DFT results

BEEF-vdW predicts that C_i^0 in tetragonal SnGaIr2Sr (space group P4/nmm) (simulation box of 30 atoms) has an electronic DOS in a window of about ±0.4 eV centered on the Fermi energy of 0.466 states/eV per atom.

N12 gives rhombohedral Co2Sb3 (space group R-3c) (remark: doubtful: the average over energy may be far from the value at the Fermi level itself, and can even change the other way) an electronic DOS in a window of about ±0.4 eV centered on the Fermi energy of 0.702 states/eV per atom.

LDA predicts that C_i^0 in tetragonal NiZr4Ge (space group I422) (simulation box of 24 atoms) has an electronic DOS in a window of about ±0.4 eV centered on the Fermi energy of 1.028 states/eV per atom.

LDA gives trigonal NbTaN (space group P-3m1) an electronic DOS in a window of about ±0.4 eV centered on the Fermi energy of 0.435 states/eV per atom.